Simulation summary

Within vdW-DF-cx, ilmenite-type SnMgO3 is found to have a formation energy of -2.21 eV/atom.
α-TiNBr (Pmmn) was studied in r²SCAN+D4, where its formation energy equals -1.65 eV/atom.